Calculated properties

| formula | space group | system | theory | remark | binding energy of the lowest-energy configuration found (positive = attractive) [eV] |
|---|---|---|---|---|---|
| copper (Cu) | No. 225 | W_Cu-C_i pair, 108-site supercell | RPBE on rescaled r²SCAN geometries | not checked against measurements | 1.300 |